DFT results

* CdHg3S2TeSe (Amm2, no. 38): DFT-LDA (remark: doubtful: it includes the strain energy of another functional's geometry) mixing energy relative to CdHg3S2Te2 and CdHg3S2Se2 in the Amm2 structure 11.15 meV/atom